Computed values

A substitutional Sc impurity at the Al site neighboring a substitutional Zr impurity at the Al site in w-AlN (charge -1, spin 1, about Cs symmetry, nucleus: N with 2 Al at 1.80 Å, 1 Zr at 2.09 Å and 1 Sc at 2.12 Å, 2.09 Å from the atom with the most spin) was studied in HSE06 (remark: the sign means little, as η is near 1), where its e²Qq/h (¹⁴N) equals -0.67 MHz and its asymmetry parameter of the electric-field-gradient (EFG) tensor equals 0.95.